Calculated properties

compound  space group  method  total magnetic moment per atom [μB/atom]
BiMgRh2O6  R3  DFT-r2SCAN  0.06